First-principles data

GaMn$_5$ (Cmmm, No. 65) by r2SCAN meta-GGA -> elastic shear modulus 54 GPa, Young modulus 134 GPa
CaCoTi(PO4)3 (R3c) by r2SCAN+U -> elastic shear modulus 54 GPa, Young modulus 142 GPa
CaCs$_2$F$_4$ (I4/mmm, No. 139) by r2SCAN meta-GGA -> elastic shear modulus 17 GPa, Young modulus 43 GPa
Ag$_2$Au$_3$ (P4/m, No. 83) by r2SCAN+rVV10 -> elastic shear modulus 31 GPa, Young modulus 86 GPa
BiCZr$_3$ (Pnma, No. 62) by r2SCAN meta-GGA -> elastic shear modulus 59 GPa, Young modulus 154 GPa
As$_4$Se$_3$ (Pnma, No. 62) by r2SCAN+rVV10 -> elastic shear modulus 7 GPa, Young modulus 17 GPa
ordered Bi$_2$Te$_{2.5}$S$_{0.5}$ (Cm, No. 8) by r2SCAN+D4 -> elastic shear modulus 17 GPa, Young modulus 41 GPa
PbPd$_5$Si (P4/mmm, No. 123) by r2SCAN meta-GGA -> elastic shear modulus 57 GPa, Young modulus 152 GPa
Li$_{18}$O$_{36}$Ta$_{17}$Tc (P3m1, No. 156) by r2SCAN meta-GGA -> elastic shear modulus 113 GPa, Young modulus 277 GPa
B$_6$Ba$_2$O$_{12}$Pb (R$\bar{3}$c, No. 167) by r2SCAN+rVV10 -> elastic shear modulus 16 GPa, Young modulus 44 GPa
CaMoO$_{12}$P$_3$Zr (R3c, No. 161) by r2SCAN+U -> elastic shear modulus 52 GPa, Young modulus 138 GPa
B$_2$O$_5$SrZn (C2, No. 5) by r2SCAN+rVV10 -> elastic shear modulus 32 GPa, Young modulus 83 GPa